[DFT (PBEsol)] Hf5C2N3 (R-3m): formation energy = -1.58 eV/atom
[r2SCAN meta-GGA] ordered Ge0.4Si0.6 (R-3m, #166): hole mass (harmonic mean over directions) = 0.173 m_e
[MACE-MPA-0 (machine-learned potential)] SnZnLi2S4 (Pmn21, #31): formation energy = -0.90 eV/atom
[MACE-MPA-0 (machine-learned potential)] Ru3NbTa2 (P4/mmm, #123): shear modulus (Hill average) = 56.93 GPa, Young's modulus (Hill average) = 156.4 GPa, elastic constant C11 = 295.0 GPa, elastic constant C12 = 129.4 GPa, elastic constant C13 = 169.2 GPa, elastic constant C33 = 340.7 GPa
[r2SCAN+rVV10] Zn2CuO3 (Cm, #8): largest spin moment on one atom = 0.622 μB
[DFT (PBEsol)] cubic perovskite barium titanate (remark: doubtful): hole mass (harmonic mean over directions) = 1.099 m_e
[SCAN] SnSi3Ge4 (Pmm2), -4.5% biaxial strain in the (001) plane: theoretical band gap = 0.00 eV
[PBE+U] MnKSe2O8 (P-1, #2): volume = 16.0 Å³/atom
[TPSS] ordered Mg2Hf0.5Ti0.5O4 (P2221, #17), +2.4% biaxial strain in the (001) plane: theoretical smallest direct gap = 3.711 eV
[DFT-LDA] SnCuAg2 (Pm, #6): formation energy = 0.06 eV/atom
[DFT (PBE)] SnHg2F6 (P-31m, #162) (remark: without LO-TO splitting): highest zone-center phonon = 297 cm-1
[DFT-LDA] ordered Ge0.2Si0.8C (I-4m2, #119): volume = 10.3 Å³/atom
[DFT (PBEsol)] ordered SrZr0.5Hf0.5O3 (Amm2, #38) (remark: doubtful): hole mass (harmonic mean over directions) = 1.314 m_e
[DFT (PBE)] In3Li5O4 (C2/m): volume = 14.2 Å³/atom
[LDA+U] FeAgC2O6 (R-3, #148), -3% uniaxial strain along [0001] (remark: not the ground state): largest spin moment on one atom = 4.224 μB
[r2SCAN meta-GGA] Ge2InGaSe5 (P3m1, #156) (remark: doubtful: it includes the strain energy of another functional's geometry): formation energy = -0.38 eV/atom
[DFT (PBE)] ordered BeZn0.5Cd1.5S0.5Se2.5 (P3m1, #156): elastic constant C13 = 35.37 GPa, elastic constant C33 = 122.6 GPa, elastic constant C44 = 17.69 GPa, Poisson's ratio (Hill average) = 0.327, longitudinal speed of sound in a polycrystal = 4.045 km/s, transverse speed of sound in a polycrystal = 2.053 km/s
[PET-OMAD-S (machine-learned potential)] titanium monosulfide (TiS) (P-6m2, #187), -1% uniaxial strain along [0001]: lowest optical phonon at the zone centre (negative if imaginary) = 367.7 cm⁻¹
[GFN1-xTB (tight binding)] CGeSi10 (Cm, #8): volume = 20.2 Å³/atom
[DFT (PBE)] Li2AgH3 (C2/m): formation energy = -0.16 eV/atom
[PET-MAD-S 1.6 (machine-learned potential)] VScPSb (P63mc, #186) (remark: without LO-TO splitting): highest zone-center phonon = 390 cm-1
[rev-vdW-DF2] ordered GeS0.125Se0.875 (Cm, #8), +1.6% biaxial strain in the (001) plane: longest distance from S to its first shell of neighbours = 2.497 Å, strain normal to the (001) plane = -0.620 %
[SevenNet-l3i5+D3(BJ) (machine-learned potential)] AsAlO3 (R3m, #160): shear modulus (Hill average) = 55.45 GPa, Young's modulus (Hill average) = 143.7 GPa, elastic constant C11 = 256.4 GPa, elastic constant C12 = 115.2 GPa, elastic constant C13 = 40.67 GPa, elastic constant C33 = 185.4 GPa
[PET-OMat-S (machine-learned potential)] CoFe3B4 (Imm2, #44): volume = 7.9 Å³/atom